Computed values

Within ωB97M-V//ωB97X-D3(BJ), gaseous TaF2(NH2) (name: amidodifluorotantalum) (remark: not checked against measurements; spin-contaminated) is found to have a first VDE of the corresponding monoanion of 0.79 eV.

Within B2GP-PLYP-D3(BJ)//ωB97X-D3(BJ), gaseous Ni(CO)2(NMe3) (name: dicarbonyl(trimethylamine)nickel) (remark: not checked against measurements; the double hybrid and the other functionals disagree; spin-contaminated; more diffuse functions might bind the anion more; the ion is at best metastable) is found to have a first VDE of the corresponding monoanion of -1.90 eV.

Within ωB97M-V//ωB97X-D3(BJ), gaseous CF3CH2I (name: 1,1,1-trifluoro-2-iodoethane) (remark: not checked against measurements; spin-contaminated) is found to have a first VDE of the corresponding monoanion of 2.83 eV.

Within PBE0-D3(BJ)//ωB97X-D3(BJ), gaseous Bi(NH2)3 (name: triamidobismuth) (remark: not checked against measurements; the ion is at best metastable) is found to have a first VDE of the corresponding monoanion of 0.96 eV.

gaseous CoF (name: cobalt monofluoride) was studied in PBE0-D3(BJ)//ωB97X-D3(BJ) (remark: not checked against measurements), where its first VDE of the corresponding monoanion equals 1.59 eV.

gaseous IrI4 (name: iridium tetraiodide) was studied in r²SCAN-D4//ωB97X-D3(BJ) (remark: not checked against measurements; a ground state's spin is unsure; probably a little low, as the bonds to iodine come out too short), where its first VDE of the corresponding monoanion equals 3.75 eV.

Within B2GP-PLYP-D3(BJ)//ωB97X-D3(BJ), gaseous Ru(PF3)2 (name: bis(trifluorophosphine)ruthenium) (remark: not checked against measurements) is found to have a first VDE of the corresponding monoanion of 2.99 eV.

Within PBE0-D3(BJ)//ωB97X-D3(BJ), gaseous Pt(MeCp)Me (name: methyl(methylcyclopentadienyl)platinum) (remark: not checked against measurements; lacks the spin-orbit correction) is found to have a vertical detachment energy of the rearranged anion of 2.18 eV.

gaseous WF3 (name: tungsten trifluoride) was studied in CCSD(T)//ωB97X-D3(BJ) (remark: not checked against measurements), where its first VDE of the corresponding monoanion equals 1.37 eV.

Within r²SCAN-D4//ωB97X-D3(BJ), gaseous WH2Cl3 (name: trichlorodihydridotungsten) (remark: not checked against measurements) is found to have a first VDE of the corresponding monoanion of 3.00 eV.

gaseous CoOBr2 (name: dibromooxocobalt) was studied in ωB97M-V//ωB97X-D3(BJ) (remark: not checked against measurements; the double hybrid and the other functionals disagree; spin-contaminated; not a one-electron transition, so may not be a spectrum's first strong band), where its first VDE of the corresponding monoanion equals 5.25 eV.

gaseous Mo(PH3) (name: (phosphine)molybdenum) was studied in PBE0-D3(BJ)//ωB97X-D3(BJ) (remark: not checked against measurements; the ion is at best metastable), where its first VDE of the corresponding monoanion equals 0.24 eV.